First-principles data

DLPNO-CCSD(T)/CBS//B3LYP-D4 plus ωB97M-V/SMD solvation gives the cleavage of the Si–O bond by aqueous F⁻ in the Si(OH)3-OSi(OH)3 cluster model of SiO2 (2 added explicit waters, c(etchant) = 1 mol/L, along the associative path) (remark: this method missed its lab check; the change with temperature is unreliable) a log10 of the Eyring rate per bond in s⁻¹ (80 °C, 1 mol/L of etchant) of 4.8.

PBE0-D3(BJ)/SMD//B3LYP-D4 gives the SiHF2-SiH3 + CH3CO3H reaction (aqueous Si-Si oxidation, cluster model of Si) (3 more waters included explicitly, 1 mol dm⁻³ etchant, oxidation proceeds stepwise) (remark: this method missed its lab check; the change with temperature is unreliable) a log10 of the Eyring rate per bond in s⁻¹ (80 °C, 1 mol/L of etchant) of 5.0.